DFT results

[r2SCAN+D3(BJ)] zirconium titanium telluride ZrTiTe4 (C2/m): mean distance from Zr to its 6 nearest neighbours = 2.876 Å
[r2SCAN+D3(BJ)] hafnium zirconium titanium telluride HfZrTi2Te8 (P2/m), 1 + 1 superlattice: mean distance from Zr to its 6 nearest neighbours = 2.874 Å, mean distance from Hf to its 6 nearest neighbours = 2.852 Å